Simulation summary

Task: estimate the hybrid DFT (HSE06) result for PdPt₂Ca₄ in No. 166.
Answer: incompressibility 52 GPa

Q: What does DFT (r2SCAN) give for Ti₃HfGe₂ in No. 42?
A: The incompressibility is 135 GPa.